Crystal	Symmetry	Case	Method	Remark	Result
Al5Mo	R-3c	interstitial O next to a vacancy of Al, vacancy on the 12c Al site, in a hole beside the vacant site	RPBE	not checked against measurements	ΔEf relative to the most stable O site (Al-rich limit set by E_f = 0 for a native defect) 0.82 eV; ΔEf relative to the most stable O site (Mo-rich limit set by E_f = 0 for a native defect) 0.32 eV; formation energy relative to the most stable O site, at the midpoint of the chemical potential range 0.57 eV
ScAl2	No. 227	O_i–V_Al pair	r²SCAN	not checked against measurements	ΔEf relative to the most stable O site (Al-rich limit set by E_f = 0 for a native defect) 1.67 eV; ΔEf relative to the most stable O site (Sc-rich limit set by E_f = 0 for a native defect) 0.60 eV; formation energy relative to the most stable O site, at the midpoint of the chemical potential range 1.14 eV
TiAl2	No. 65	O_i–V_Al pair, vacancy on the 2d Al site, axes chosen so that a < b	r²SCAN	not checked against measurements	ΔEf relative to the most stable O site (Al-rich limit set by E_f = 0 for a native defect) 1.28 eV; ΔEf relative to the most stable O site (Ti-rich limit set by E_f = 0 for a native defect) 0.51 eV; formation energy relative to the most stable O site, at the midpoint of the chemical potential range 0.90 eV
AlSc	No. 221	O_i–V_Al pair	GGA-PBEsol	not checked against measurements	ΔEf relative to the most stable O site (Sc-rich limit set by E_f = 0 for a native defect) 0.02 eV; ΔEf relative to the most stable O site (Al-rich limit set by E_f = 0 for a native defect) 0.98 eV; formation energy relative to the most stable O site, at the midpoint of the chemical potential range 0.50 eV
LaAl2	No. 227	O_i–V_Al pair	RPBE	not checked against measurements	ΔEf relative to the most stable O site (Al-rich limit set by E_f = 0 for a native defect) 1.68 eV; ΔEf relative to the most stable O site (La-rich limit set by E_f = 0 for a native defect) 0.49 eV; formation energy relative to the most stable O site, at the midpoint of the chemical potential range 1.07 eV
Al3Ti	I4/mmm	interstitial O next to a vacancy of Al, vacancy on the 2b Al site, in a hole beside the vacant site, D022 structure	GGA-PBEsol	not checked against measurements	ΔEf relative to the most stable O site (Al-rich limit set by E_f = 0 for a native defect) 1.74 eV; ΔEf relative to the most stable O site (Ti-rich limit set by E_f = 0 for a native defect) 0.77 eV; formation energy relative to the most stable O site, at the midpoint of the chemical potential range 1.08 eV
Al3Pd2	No. 164	off-center substitutional O at the Pd site	RPBE	not checked against measurements; a lower pair with a displaced host atom isn't counted	ΔEf relative to the most stable O site (Pd-rich limit set by E_f = 0 for a native defect) 0.39 eV